Calculations on a substitutional nitrogen impurity (N_O) in amorphous InGaZnO₄ prepared by melt quenching at 270 K/ps (O site originally coordinated by Zn (1.93 Å) and two In (2.06 and 2.13 Å)) with DD-PBE0 (remark: a learned potential made the glass; not checked against measurements, and a related check on crystals missed; a single hole may be bound too weakly; one site in one model; includes a lasting rearrangement of the glass) yield a donor ionization energy (+/0) of 1.38 eV and a (+/0) CTL above the VBM of 2.04 eV.